Simulation summary

W diffusion in Ru (bulk)
functional: DFT (PBEsol)
remark: the same calculation in r2SCAN missed its lab check
energy of substitutional W relative to the lowest-energy W configuration there: 0.00 eV
E(W_Ru + V_Ru pair) − E(most stable W state there): 3.04 eV